DFT results

Q: What does r2SCAN meta-GGA give for an O vacancy close to the interface of a HfO2/SiO2 gate stack on Si0.75Ge0.25(001) biaxially strained to match Si (0.3 Å into the Si0.75Ge0.25 from interface 1, the upper (001) face of Si0.75Ge0.25 against SiO2, total charge 0, reaction: Si-Si + H2S → Si-SH + H-Si) (remark: one path at one site in one model; an end point may not be fully relaxed; more than one step, with one saddle converged; not checked against measurements)?
A: The energy of the transition state relative to the neutral site alone and H2S in the gas is 0.72 eV.